{"formula": "V2O2Te", "sg": "I41md", "case": "at 10 GPa", "xc": "DFT-PBEsol", "change in volume [%]": -15.94}
{"formula": "NiCu2Zn", "sg": "P4/mmm", "case": "at 6 GPa", "xc": "DFT-PBEsol", "change in volume [%]": -3.240}
{"formula": "LiAgSn2", "sg": "P-3m1, No. 164", "case": "at p = 2 GPa", "xc": "DFT-PBE", "change in volume [%]": -5.849}
{"formula": "SnWO5", "sg": "I4mm, No. 107", "case": "at p = 3 GPa", "xc": "DFT-PBE", "change in volume [%]": -2.742}
{"formula": "La2MnAlO6", "sg": "P4/mmm, No. 123", "case": "at p = 4 GPa", "xc": "DFT-PBEsol", "change in volume [%]": -1.874}
{"formula": "LaAgO2", "sg": "P6_3/mmc, No. 194", "case": "at p = 20 GPa", "xc": "DFT-PBE", "change in volume [%]": -14.55}
{"formula": "LiMg2Mn3O8", "sg": "R3m, No. 160", "case": "at p = 15 GPa", "xc": "DFT-PBEsol", "change in volume [%]": -7.809}
{"formula": "CsLaMoO5", "sg": "P4/nmm, No. 129", "case": "at p = 3 GPa", "xc": "DFT-PBEsol", "change in volume [%]": -7.626}
{"formula": "KBiF6", "sg": "P42/mcm", "case": "at 2 GPa", "xc": "DFT-PBEsol", "change in volume [%]": -7.895}
{"formula": "YAgO3", "sg": "P6_3cm, No. 185", "case": "at p = 8 GPa", "xc": "DFT-PBE", "change in volume [%]": -5.267}
{"formula": "Co4SnP", "sg": "P-6m2, No. 187", "case": "at p = 16 GPa", "xc": "DFT-PBE", "change in volume [%]": -7.226}
{"formula": "Zr2Co2PSb", "sg": "R3m, No. 160", "case": "at p = 3 GPa", "xc": "DFT-PBE", "change in volume [%]": -1.928}